Simulation summary

PBEsol predicts that YbZnSbF (P4/nmm) has a formation energy of -1.90 eV/atom.
HSE12s predicts that B6As5Sb (Cm) (+2% biaxial strain in the (001) plane, other dimensions held) has a calculated smallest direct gap of 1.647 eV.
r2SCAN-L gives Dy2S2Te (I4/mmm) (on the lattice of Ce2S2Te) a density of states within about 0.2 eV of the Fermi level of 1.126 states/eV per atom, a spin polarisation near the Fermi level of -62.60 % and a largest spin moment on one atom of 4.652 μB.
PBEsol gives MgCdCo2O4 (Cmmm) a volume of 10.1 Å³/atom.
vdW-DF-C09 gives Ta3AgAu (Fmm2) (I4mm order) a density of states within about 0.4 eV of the Fermi level of 0.593 states/eV per atom.
r²SCAN gives Cu2MgGeS2Se2 (C2) a hole mass (harmonic mean over directions) of 0.409 m_e.
TPSSh gives orthorhombic calcium dihydride a calculated smallest direct gap of 4.807 eV.
vdW-DF-cx gives NaAu5Zn (I-4m2) (remark: doubtful: the k-mesh, or the interpolation on it, may be too coarse) a density of states within about 0.2 eV of the Fermi level of 0.196 states/eV per atom.